Simulation summary

| Crystal | Symmetry | System | Theory | Remark | Result |
|---|---|---|---|---|---|
| Sc4IrPt2Zn | R-3m | Mg substituting for Sc (8-fold site), 1 in 16 | MACE-MPA-0 (machine-learned potential) | - | substitution energy E_sub 0.6 eV |
| Nb7Ru6B8 | P6/m | substitutional Ga impurity at the B site (Ga_B) (6-fold site), substituted fraction x = 1/16 | DFT (PBEsol) | - | substitution energy E_sub 1.6 eV |
| CaNi2O5 | Pmmn | substitutional Cu impurity at the Ni site (Cu_Ni), substituted fraction x = 1/8 | r2SCAN meta-GGA | - | DOS within ~0.4 eV of E_F 0.259 states/eV per atom; spin polarisation near the Fermi level 27.71 %; total spin moment m_s of the cell 7.111 μ_B; highest spin moment of any atom 0.837 μ_B |
| IrCuB | Fdd2 | (010) slab, 9.9-Å-thick slab | r2SCAN meta-GGA | - | mean NN distance 2.059 angstrom; separation of the film's two opposite outermost atomic planes 8.678 angstrom; smallest interatomic separation 1.983 angstrom |
| Ag4Sn | I4/m | (110) slab, 9.2-Å-thick slab | DFT (PBEsol) | - | vacuum work function 4.1 eV |
| Rh3Al4 | R-3m | neutral Al vacancy (V_Al) (13-fold site), supercell of 28 atoms | DFT (PBEsol) | - | DOS within ~0.4 eV of E_F 0.444 states/eV per atom |
| Zr5Sn3C | P63/mcm | - | vdW-DF3-opt2 | - | DOS within ~0.4 eV of E_F 0.566 states/eV per atom |
| Sr2AlO3H | I4mm | substitutional Ga impurity at the Al site (Ga_Al), substituted fraction x = 1/9 | DFT-LDA | doubtful: it includes the strain energy of another functional's geometry | substitution energy E_sub 3.2 eV |